DFT (r2SCAN) run on HfRh4Zn2Ga (001) (space group P4/mmm), outermost layer a half-occupied layer of ZnGa, subsurface 2 Rh finished: workfunction = 4.42 eV
DFT (r2SCAN) run on Zr5Sb3S (space group P63/mcm), (0001) surface, ending in Zr2S over Zr3Sb3 finished: workfunction = 3.08 eV